Calculated properties

| formula | symmetry | system | theory | workfunction [eV] |
|---|---|---|---|---|
| Cu7Ag (100) | Fm-3m | top layer Cu3Ag, then 4 Cu | r2SCAN | 4.42 |